DFT results

1. gas-phase reaction SnH3(NMe2) → SnH2 + HNMe2: CCSD(T)//PBE0-D3(BJ) (remark: not checked against measurements) enthalpy change of the reaction at 298 K 64.0 kJ/mol
2. aqueous-phase scission of the silicon–oxygen bond in SiF<sub>3</sub>-OSiH<sub>3</sub> (a molecular model for SiO<sub>2</sub>) by the H<sub>2</sub>PO<sub>4</sub>⁻ ion, microsolvated by 3 extra waters, 1 mol/L etchant, associative route: r2SCAN-D4/SMD//B3LYP-D4 (remark: this method missed its lab check; the change with temperature is unreliable) log10 of the reaction rate per bond in 1/s from the Eyring equation at 80 °C with 1 M etchant 8.3, log10 of the reaction rate per bond in 1/s from the Eyring equation at 160 °C with 1 M etchant 7.5
3. Ru(0001) under a methylated silica monolayer that faces it with 4 hydroxyl groups per Si8O12 cell, low-k dielectric model: rev-vdW-DF2 (remark: not checked against measurements; an idealized interface) thermodynamic work of adhesion 0.274 J m⁻²
4. clean Si(111)-2×2 with adatoms, band of the bend of SiH bonded to three Si (2 modes per cell) at the reacting site after the step GeH4(g) → GeH3* + H* (at an adatom and the nearest rest atom (bare Si and bare Si)), 1.5 nm² cell: PBEsol (remark: the product may have lower forms) intensity-weighted band center in the harmonic approximation 592 cm-1
5. bixbyite In<sub>2</sub>O<sub>3</sub>, Zn at the In position neighboring an In vacancy defect, charge -1, spin 1/2, on the In site with 6 O at a mean 2.18 Å and the In site with 6 O at a mean 2.19 Å, about C1 symmetry, nucleus: O with 1 Zn at 2.13 Å and 3 In at 2.17 to 2.20 Å, 2.88 Å from the atom with the most spin: r2SCAN on HSE06 geometries (remark: in a test radical the isotropic part was over 25% off the all-electron value) isotropic hyperfine parameter a for ¹⁷O -5.10 MHz, ¹⁷O dipolar hyperfine coupling T (A∥ = a<sub>iso</sub> + 2T) -3.08 MHz
6. substrate-free ZrO<sub>2</sub> film with a thickness of 8 cation layers, cut parallel to the (101) plane of the polar Pca21 crystal, 1 by 2 cell, polar axis c, positive face takes up 3 OH⁻ and negative face an equal number of H⁺ per 74 Å² cell: r2SCAN+rVV10 (remark: the same calculation in HSE06 missed its lab check; sensitive to the arrangement of H; the k-mesh can miss a band edge) ionization energy from the bulk VBM at the positive polar surface 6.45 eV, ionization energy from the bulk VBM at the negative polar surface 5.53 eV
7. Si<sub>36</sub>O<sub>75</sub>H<sub>6</sub> model of amorphous SiO<sub>2</sub> with a 1:6 OH-to-Si ratio, reaction Si-O + NH3 → Si-NH2 + H-O of one molecule with one Si-O bond, for cleavage of one 1.63 Å bond selected for a low transition-state energy, where the attacked Si has 4 O neighbors and the departing O has 2 Si neighbors, with an Si–O–Si angle of 138°: r2SCAN+rVV10 (remark: barely checked against measurements; the glass is a bond-switching model; probably about 0.2 eV too low, to judge by coupled cluster on molecules) transition state energy E<sub>TS</sub> (referenced to the free gas and pristine glass) 0.24 eV, transition-state energy above the molecule's lowest state beside the bond 0.78 eV
8. gas-phase dissociation AlMe(CF3) → Al(CF3) + CH3: B2GP-PLYP-D3(BJ)//ωB97X-D3(BJ) (remark: not checked against measurements) bond dissociation energy at 0 K 1.81 eV
9. N on O's site in amorphous In-Ga-Zn oxide (In:Ga:Zn = 2:1:1), at an O site originally bonded to Zn at 1.94 Å, In at 2.12 Å, In at 2.14 Å, In at 2.19 Å, Fermi level at the conduction band minimum, against ½N2 and ½O2: DD-PBE0 (remark: a learned potential made the glass; not checked against measurements, and a related check on crystals missed; one site in one model) E<sub>f</sub> (q = +1) 6.09 eV, E<sub>f</sub> (q = -1) 3.59 eV
10. amorphous InGaZnO4 of low density (5.24 g/cm³), O atom (bonded to 3 In and 1 Zn at 2.02 to 2.64 Å), defect-free, quenched sample 3: HSE06 on r2SCAN geometries (remark: such values missed their lab check; a learned potential made the glass) C_Q(¹⁷O) 2.85 MHz
11. monoclinic HfO<sub>2</sub>, Ba at the Hf position, spin magnetic moments of 1 and 0 μB in charge states -1 and -2, respectively: r²SCAN (remark: one charge is never the lowest (negative U); the host also self-traps holes; such barriers missed their lab check, and real ones can be far lower) non-radiative hole-capture barrier by Marcus theory, starting from charge state -2 0.01 eV
12. substrate-free Hf<sub>0.5</sub>Zr<sub>0.5</sub>O<sub>2</sub> film with a thickness of 5 cation layers, cut parallel to the (111) plane of the polar Pca21 crystal, polar axis c, Hf and Zr in alternate planes, at +3% biaxial strain, with 1 × (OH⁻ added on the positive face and H⁺ added on the negative face) per 48 Å² cell: r2SCAN+rVV10 (remark: not checked against measurements) ⟨d<sub>M</sub>–O⟩ for μ_2-O at the negative polar surface 2.02 Å, mean QTAIM charge of O coordinated by 2 cations at the negative-polarization surface -1.28 e, ⟨d<sub>M</sub>–O⟩ for μ_3-O at the negative polar surface 2.19 Å, mean QTAIM charge of O coordinated by 3 cations at the negative-polarization surface -1.34 e, ⟨d<sub>M</sub>–O⟩ for μ_4-O at the negative polar surface 2.21 Å, mean QTAIM charge of O coordinated by 4 cations at the negative-polarization surface -1.33 e
13. gas-phase dissociative ionization e⁻ + Sn(NMe2) → Sn + NMe2⁺ + 2 e⁻: ωB97M-V//ωB97X-D3(BJ) (remark: not checked against measurements; an atom's spin-orbit lowering may be too small; a ground state's spin is unsure; the ion is taken intact, though it has a lower isomer) thermochemical threshold at 0 K 11.29 eV
14. gaseous SiMe(OEt), name: ethoxo(methyl)silicon: binary-encounter-Bethe (BEB) theory on Hartree-Fock orbitals with an ωB97M-V threshold (remark: not checked against measurements) k<sub>ion</sub> (Maxwellian electrons, k<sub>BT</sub> = 2 eV) 5.4e-16 m³/s, k<sub>ion</sub> (Maxwellian electrons, k<sub>BT</sub> = 3 eV) 3.4e-15 m³/s, k<sub>ion</sub> (Maxwellian electrons, k<sub>BT</sub> = 5 eV) 1.9e-14 m³/s, k<sub>ion</sub> (Maxwellian electrons, k<sub>BT</sub> = 10 eV) 9.3e-14 m³/s
15. Al<sub>2</sub>Cu (I4/mcm), He hopping between interstitial positions, along the fastest direction [001], He pressure of 1 bar, assuming a dilute solution and no compound formation: PBEsol + harmonic transition-state theory on rescaled r2SCAN geometries and vibrations (remark: not checked against measurements) log₁₀ of the permeability Φ (atoms m⁻¹ s⁻¹) at 100 °C -23.3, log₁₀ of the permeability Φ (atoms m⁻¹ s⁻¹) at 400 °C -5.7, log₁₀ of the permeability Φ (atoms m⁻¹ s⁻¹) at 800 °C 2.5
16. gaseous Sn(OMe)⁺, singlet, cation of: methoxotin: ωB97X-D3(BJ) vibrational zero-point energy 1.128 eV, lowest harmonic frequency 111 cm-1, harmonic wavenumber of the highest-frequency mode 3186 cm-1